DFT (r2SCAN) run on ZrN [P63/mmc], +0.5% uniaxial strain along [0001] (remark: doubtful) finished: mean Fermi speed = 4.641 10⁵ m/s
DFT (PBE) run on delta′-niobium nitride (remark: doubtful) finished: mean Fermi speed = 4.012 10⁵ m/s